Formula & Symmetry & Case & Method & Remark & Result \\
\hline
Al1 Pt4 Si3 Sr2 & P-4m2, No. 115 & neutral aluminum-on-strontium antisite, 30-atom cell & r2SCAN & - & average outward relaxation of the first-neighbor shell around the defect -0.017 angstrom; maximum host-atom displacement 0.216 angstrom \\
P1 Pd6 Sb2(10-10) surface & P-62m, No. 189 & 6.0 Å film & r2SCAN+SOC & doubtful: it includes the strain energy of another functional's geometry & surface energy per unit area 0.82 J m⁻² \\
Rh3 W1(10-10) surface & P63/mmc, No. 194 & 9.4 Å film & PBEsol & - & computed E_gap 0.00 eV \\
As1 O6 Sb1 U1 & Cm, No. 8 & atomically thin sheet, 1 layer & HLE16 & doubtful & conduction band minimum below the vacuum level 6.57 eV \\